Calculated properties

tetragonal RuZn8Si7Sb16 (I-4) / HSEsol / calculated band gap: 0.79 eV
trigonal Ti3Tc2Zn (P-3m1) / r2SCAN+rVV10 / mean surface energy of the equilibrium shape: 2.72 J/m² / flatness of the equilibrium shape: 1.043 / elongation of the equilibrium shape: 1 / sphericity of the equilibrium shape: 0.97 / formation energy of a 5 nm particle: -0.175 eV per atom
Gd4C2I5 (C2/m) / r2SCAN+rVV10 / elongation of the equilibrium shape: 1.8 / flatness of the equilibrium shape: 1.18 / share of the equilibrium shape on its main form of face: 41 % / mean surface energy of the equilibrium shape: 0.32 J/m² / formation energy of a 5 nm particle: -1.178 eV per atom / sphericity of the equilibrium shape: 0.80
RbC8 (Fddd) / r2SCAN / energy of formation: -0.06 eV per atom [experimental value: formation enthalpy -47.8 kJ/mol]
orthorhombic Hf3Bi2Sb (Cmcm) / r2SCAN / energy of formation: -0.39 eV per atom
monoclinic Ga4SnO8 (C2/m) / r2SCAN / shear modulus: 73 GPa / Young's modulus: 190 GPa
Ca7Zr4NbO16 (Cm) / r2SCAN / volume: 13.1 Å³ per atom
hexagonal Sc6PdTe2 (P-62m) / r2SCAN / density: 5.24 g/cm³ / cohesive energy: 4.48 eV/atom / states at Fermi level: 1.019 per eV per atom
orthorhombic La5Ge6 (Cmmm) / r2SCAN / bulk modulus: 68 GPa
orthorhombic Ba3AlAs3 (Cmce) / the study of doping limits (r2SCAN+rVV10, against HSE06's band edges) / n-type doping limit below the conduction-band bottom: -0.23 eV / p-type doping limit above the valence-band top: -0.14 eV
LiNpO4 (P21/c) / r2SCAN / density: 6.53 g/cm³ / energy above competing phases: 29 meV/atom / cohesive energy: 5.47 eV/atom
tetragonal Ag2AlBS4 (I-4) / DD-r2SCANH with spin-orbit coupling / excess of the least direct gap over the band gap by DD-r2SCANH: 0.19 eV
ScHf5N4 (C2/m), (201) surface / LDA / surface energy: 2.54 J/m²
orthorhombic Ca5Al2Sb6 (Pbam) / r2SCAN+rVV10 / energy of the cheapest swap of two unlike atoms: 2.27 eV
trigonal Ni2Ga2Ge (P-3m1), (02-21) face, no spin / r2SCAN / work function: 4.50 eV
orthorhombic MnPt5 (Cmmm) / r2SCAN / energy of formation: -0.36 eV per atom
tetragonal Hf2MoTl (P4/mmm) / PBEsol / bulk modulus: 133 GPa
tetragonal CuCd4Se5 (I-4m2) / r2SCAN+rVV10 / bulk modulus: 57 GPa
monoclinic Cu2CdSnTe2S2 (C2) / r2SCAN / density: 5.54 g/cm³ / energy above competing phases: 36 meV/atom / cohesive energy: 3.20 eV/atom
monoclinic AcNiSn (P2_1/c) / r2SCAN / energy of formation: -0.60 eV per atom
tetragonal ScSnO (P4/nmm), (102) face / r2SCAN (remark: on (102), N next to Sc, H to Sn) / barrier to splitting adsorbed NH3 in r2SCAN: 1.23 eV / transition-state energy for splitting NH3 in r2SCAN: -0.03 eV
triclinic NbWO5 (P-1) / r2SCAN+U / net moment: 0.00 μB per atom
PtCd (P4/mmm), (100) surface / r2SCAN / work function: 4.22 eV
ZnMo8O10 (I41md), (211) surface / r2SCAN+rVV10 / surface energy: 2.24 J/m²